Within rev-vdW-DF2, interstitial O in the subsurface region of the Mo/Si-terminated tetragonal MoSi₂(110) surface (5.6 O/nm² adlayer (3 per cell), weakest-bound atom placed in its most stable position 2.15 to 4.3 Å beneath the surface, all others adsorbed) is found to have an O height above the topmost atoms of the clean surface of -3.33 Å, an O–Si nearest-neighbour distance of 1.80 Å, an O–Mo nearest-neighbour distance of 2.08 Å, a shortest distance from this oxygen atom to another oxygen atom of the layer of 5.12 Å and an AIM atomic charge q_O of -1.60 e. Within rev-vdW-DF2, atomic oxygen incorporated interstitially just below the Al-terminated (100) facet of NiAl (1.5 × 10¹⁴ O atoms/cm², most stable position down to a depth of 2.15 Å) is found to have an O height above the topmost atoms of the clean surface of -1.77 Å, an O–Al nearest-neighbour distance of 1.85 Å, an O–Ni nearest-neighbour distance of 2.09 Å and an AIM atomic charge q_O of -1.63 e. Within rev-vdW-DF2, atomic O on the N-terminated ε-TaN(10-11) surface (most favorable site of the most weakly adsorbed atom at a surface coverage of 4.8 O atoms per nm² (4 per supercell), the rest left on the surface) is found to have an O height above the topmost atoms of the clean surface of 0.15 Å, an O–Ta nearest-neighbour distance of 2.03 Å, a d(O–nearest O) of 2.42 Å, an O–N nearest-neighbour distance of 2.43 Å, a shortest distance from this oxygen atom to another oxygen atom of the layer of 2.42 Å and an AIM atomic charge q_O of -1.12 e.